KEuGeS4 in P2_1 was studied in r2SCAN+rVV10, where its 11 component of the elastic stiffness tensor in Voigt notation equals 65.7 GPa, its 12 component of the elastic stiffness tensor in Voigt notation equals 18.5 GPa, its 13 component of the elastic stiffness tensor in Voigt notation equals 12.2 GPa, its 22 component of the elastic stiffness tensor in Voigt notation equals 33.2 GPa, its 23 component of the elastic stiffness tensor in Voigt notation equals 15.2 GPa and its 33 component of the elastic stiffness tensor in Voigt notation equals 38.4 GPa.
Ca3LaZn4 in P4/mmm was studied in r2SCAN, where its ρ × λ (worst axis) equals 29.4 ×10⁻¹⁶ Ω m² and its spin polarization of the current equals -4 %.
FePd6Cu2 in Fmmm was studied in r2SCAN (remark: metallic, and in good metals electrons carry most of the heat), where its bulk/shear modulus ratio equals 2.96, its longitudinal wave speed cL equals 4.87 km/s, its transverse wave speed cT equals 2.35 km/s, its mean sound speed equals 2.64 km/s, its θ_Debye equals 327 K and its minimum lattice contribution to the thermal conductivity equals 0.92 W/mK.
La2Rh5Cu2Sb in P4/mbm was studied in r2SCAN, where its unscreened Drude plasma frequency ħω_p equals 3.08 eV, its smallest principal Drude plasma energy ħω_p equals 2.71 eV, its energy of the lowest-lying plasmon equals 11.01 eV, its solar energy absorption of an opaque layer equals 44 %, its luminous transmittance T_lum for a 10 nm thin film equals 23 % and its energy width ΔE of the hyperbolic window equals 0.00 eV.
YAgW2O8 in P-1 was studied in r2SCAN, where its bulk/shear modulus ratio equals 2.24, its longitudinal wave speed cL equals 4.45 km/s, its transverse wave speed cT equals 2.35 km/s, its mean sound speed equals 2.63 km/s, its θ_Debye equals 334 K and its minimum lattice contribution to the thermal conductivity equals 0.93 W/mK.
aluminium selenite in P6_3/m was studied in r2SCAN shifted to the HSE06 gap, where its direct optical absorption onset E_onset at 1 μm⁻¹ equals 6.41 eV, its calculated onset energy in excess of the band gap Eg equals 0.04 eV, its direct optical absorption onset E_onset at 10 μm⁻¹ equals 6.48 eV, its α_direct at λ = 589 nm equals 0.00 per μm and its η_max of an ideal 0.5 μm thick solar cell (direct transitions only) equals 0.0 %.
CaYRh2 in P4/mmm was studied in r2SCAN, where its shortest Y–Rh bond length equals 2.90 Å and its shortest Ca–Rh bond length equals 3.02 Å.
Nd2BiO2 in I4/mmm was studied in r2SCAN, where its plasma energy ħω_p equals 4.37 eV, its RMS Fermi velocity equals 11.0 ×10⁵ m/s, its ρ0λ product equals 28.3 ×10⁻¹⁶ Ω m², its minimum plasma frequency equals 0.21 eV, its maximum plasma energy ħω_p equals 5.35 eV and its figure of merit ρλ along the optimal transport axis equals 18.9 ×10⁻¹⁶ Ω m².